| formula | space group | system | method | result |
|---|---|---|---|---|
| zincblende MgTe | - | Sb dopant on a Mg site (Sb_Mg), 3.7% Sb doping | DFT-PBE | M_tot per cell 0.997 Bohr magnetons; maximum site-projected spin moment 0.222 Bohr magnetons |
| Hf2ZrTiN4 | P-1 | O substituting for N (next to 3 Hf, 1 Ti and 2 Zr), 1 in 16 | DFT-r2SCAN | ΔE_sub -1.31 eV |
| ordered Hg0.5Zn0.5S0.5Te0.5 | #160 | - | DFT-PBE | a 4.289 Å; lattice parameter c 42.49 Å |
| Co-Ag compound CoAg3 | #221 | - | DFT (LDA) | magnetic moment 0.35 μB per atom |